DFT results

gallium(III) nitride (GaN), In-Zn pair (In_Ga–Zn_Ga), charge -1 / r2SCAN (remark: such values missed their lab check, which had only other elements) / mean initial-state Ga 2p binding energy shift of 3 atoms at 2.8 Å from the defect centre, relative to the pristine crystal -0.51 eV / mean initial-state Ga 2p binding energy shift of 2 atoms at 3.5 Å from the defect centre, relative to the pristine crystal -0.46 eV / Ga 2p binding energy shift relative to defect-free bulk in the initial-state approximation (single atom 4.0 Å from the defect centre) -0.47 eV / mean initial-state Ga 2p binding energy shift of 2 atoms at 4.2 Å from the defect centre, relative to the pristine crystal -0.45 eV / Ga 2p binding energy shift relative to defect-free bulk in the initial-state approximation (single atom 4.5 Å from the defect centre) -0.47 eV / Ga 2p binding energy shift relative to defect-free bulk in the initial-state approximation (single atom 4.6 Å from the defect centre) -0.46 eV
gallium(III) arsenide (GaAs), C-Se pair (C_As–Se_As), charge 0 / r2SCAN (remark: such values missed their lab check, which had only other elements; one k-point can split like atoms by about 0.3 eV) / Ga 2p binding energy shift relative to defect-free bulk in the initial-state approximation (single atom 1.3 Å from the defect centre) 0.27 eV / mean initial-state Ga 2p binding energy shift of 2 atoms at 2.8 Å from the defect centre, relative to the pristine crystal -0.08 eV / mean initial-state Ga 2p binding energy shift of 2 atoms at 3.3 Å from the defect centre, relative to the pristine crystal 0.34 eV / Ga 2p binding energy shift relative to defect-free bulk in the initial-state approximation (single atom 3.8 Å from the defect centre) -0.10 eV / Ga 2p binding energy shift relative to defect-free bulk in the initial-state approximation (single atom 4.3 Å from the defect centre) 0.45 eV / mean initial-state Ga 2p binding energy shift of 2 atoms at 5.8 Å from the defect centre, relative to the pristine crystal -0.12 eV
β-Ga2O3 (C2/m), Be on Ga's site next to a vacancy of O, charge +1, on the O site with 3 Ga at 1.84 to 1.94 Å and the Ga site with 4 O at 1.84 to 1.87 Å / r2SCAN (remark: such values missed their lab check, which had only other elements) / mean initial-state Ga 2p binding energy shift of 2 atoms at 3.0 Å from the defect centre, relative to the pristine crystal 0.23 eV / mean initial-state Ga 2p binding energy shift of 2 atoms at 3.1 Å from the defect centre, relative to the pristine crystal 0.93 eV